r2SCAN meta-GGA predicts that the (001) surface plane of Nb₂ScO₆ (P2₁/c) (t_film = 8.5 Å) has a surface formation energy of 0.98 J/m2.